Calculated properties

| formula | system | theory | remark | magnetic moment within the HfF's atomic spheres (at 146.69 fs) [μB] | magnetic moment within the HfF's atomic spheres (at 186.24 fs) [μB] | magnetic moment within the HfF's atomic spheres (at 226.66 fs) [μB] | magnetic moment within the HfF's atomic spheres (at 275.3 fs) [μB] | magnetic moment within the HfF's atomic spheres (at 327.47 fs) [μB] |
|---|---|---|---|---|---|---|---|---|
| initially bare monoclinic HfO2(-111), then modified (O replaced by 2 F: 0.8 per nm²) | recoil ejection of HfF from the surface, kick along the outward normal to the group HfF as a whole with ligands that it shared with its neighbours, which has 5 Hf-O, 1 Hf-F and 1 F-Hf bonds to the surface and whose Hf lies 1.23 Å below the highest atom, 1.31 nm² cell at 0 K, one trajectory after a recoil of 19.28 eV | r2SCAN molecular dynamics | may be off, as the trajectory didn't conserve energy well | 0.00 | 0.00 | 0.00 | 0.00 | 0.00 |